Calculated properties

compound; space group; case; functional; result
AgTmSe2; P2_12_12_1; N-for-Se substitution (N_Se), Wyckoff position 4a at (0.23, 0.98, 0.53), chemical potentials most favourable to the defect; r2SCAN with HSE06 band edges; "E_form at the VBM (q = 0) 2.94 eV; E_form at the VBM (q = -1) 2.96 eV"
VBiCa2O6; Cmc2_1; Bi antisite on the Ca site (Bi_Ca); r2SCAN with HSE06 band edges; "no. of unpaired electrons for defect charge +1 0.00; no. of unpaired electrons for defect charge 0 1; no. of unpaired electrons for defect charge -1 0.00"
CdSO4·H2O; P21/c; Cl on O's site, site 4e at 0.28 0.1 0.23; DD-RSH-CAM; "(+/−) defect level above the top of the valence band 5.64 eV; (+/−) defect level below the bottom of the conduction band 2.68 eV"
CaB2O4; Pbcn; (001) surface, ending in O over B, from the bulk band edges; r²SCAN; ionization potential (IP) 6.49 eV